Calculated properties

rhombohedral Zn₄SSe₂Te (R3m, No. 160), (112̄0) surface plane, slab thickness = 4.0 Å by HSE06 hybrid DFT -> calculated energy gap 3.48 eV
Sc2BiO2 (I4/mmm), (101) surface, 3.5 Å film by MS-B86bl -> calculated energy gap 0.00 eV
La₆CSb₂, thin film exposing the (111) face, slab thickness of about 12 Å, surface indexed in the ordered cell by rev-vdW-DF2 -> calculated energy gap 0.00 eV
WFe₅Si₄, thin film exposing the (110) face, thickness: approx. 8 Å, indexing: ordered cell, substitution: Cr for outermost Fe by BEEF-vdW -> calculated energy gap 0.00 eV
monoclinic VK₂Br₆ (C2/m, No. 12), (001) surface plane, slab thickness = 11.8 Å by HSE06 hybrid DFT -> calculated energy gap 1.89 eV
monoclinic Bi₃ScSe₄TeS (Cm, No. 8) by B3LYP -> calculated energy gap 1.71 eV
monoclinic Zn₃CuPt (C2/c, No. 15), (001) surface plane, slab thickness = 6.5 Å by HSE06 hybrid DFT -> calculated energy gap 0.00 eV
monoclinic ZrBr₂I₂ (C2/c, No. 15) by r2SCAN0 -> calculated energy gap 4.14 eV
orthorhombic RhPd₇Mo (Fmm2, No. 42) by optB88-vdW -> calculated energy gap 0.00 eV
monoclinic CuRh₅ (C2/m, No. 12), (110) surface plane, slab thickness = 13.6 Å by HSE06 hybrid DFT -> calculated energy gap 0.00 eV
tetragonal InAl₃La₄O₄ (I4mm, No. 107) by DFT (PBEsol) -> calculated energy gap 0.00 eV
Pt4CuGa (C2/m), (100) surface, 16.5 Å film by vdW-DF2 -> calculated energy gap 0.00 eV